Simulation summary

Ti4SnBiN2(11-20) surface in P-6m2, #187 (film 8.0 angstroms in thickness) was studied in v2-sregTM, where its D(E) averaged from about 0.2 eV below to about 0.2 eV above E_F equals 0.618 states/eV per atom. Au2SnBi(100) surface in Pmmn, #59 (film 8.8 angstroms in thickness) was studied in HISS+SOC (remark: doubtful), where its D(E) averaged from about 0.2 eV below to about 0.2 eV above E_F equals 0.413 states/eV per atom. Zr4TiIn3 in I4/mmm, #139 was studied in LDA, where its D(E) averaged from about 0.2 eV below to about 0.2 eV above E_F equals 0.982 states/eV per atom. Within r²SCAN, Y2Sc2CSb2 in I4/mmm is found to have a D(E) averaged from about 0.2 eV below to about 0.2 eV above E_F of 0.904 states/eV per atom. CaHgSn in P6_3mc, #186 was studied in r²SCAN, where its D(E) averaged from about 0.2 eV below to about 0.2 eV above E_F equals 0.120 states/eV per atom. A two-dimensional (2D) nanosheet of plutonium tribromide in Cmcm, #63 (number of layers: 1) was studied in rVV10 (remark: doubtful), where its D(E) averaged from about 0.2 eV below to about 0.2 eV above E_F equals 1.359 states/eV per atom and its near-E_F spin polarization equals 100 %. The (101) surface of HfTa4Nb5 in P4/mmm (9.7 Å film) was studied in PBEsol, where its D(E) averaged from about 0.2 eV below to about 0.2 eV above E_F equals 1.192 states/eV per atom. Within rVV10, a sheet of TiSTe in R-3m (1 layer) is found to have a D(E) averaged from about 0.2 eV below to about 0.2 eV above E_F of 0.601 states/eV per atom. Within PBEsol, Pb6S5(110) surface in C2/m, #12 (film 5.9 angstroms in thickness) (remark: doubtful: the average over energy may be far from the value at the Fermi level itself, and can even change the other way) is found to have a D(E) averaged from about 0.2 eV below to about 0.2 eV above E_F of 0.346 states/eV per atom. Sc2SnN in R-3m, #166 was studied in r2SCAN+D3(BJ), where its D(E) averaged from about 0.2 eV below to about 0.2 eV above E_F equals 0.269 states/eV per atom and its Fermi velocity averaged over the Fermi surface equals 5.774 10⁵ m/s. The (11-20) surface of LaYBiTe in R3m (6.7 Å film) was studied in PBEsol, where its D(E) averaged from about 0.2 eV below to about 0.2 eV above E_F equals 0.539 states/eV per atom. Within vdW-DF3-opt2, YScIr(001) surface in Pnma, #62 (film 4.3 angstroms in thickness) is found to have a D(E) averaged from about 0.2 eV below to about 0.2 eV above E_F of 0.782 states/eV per atom.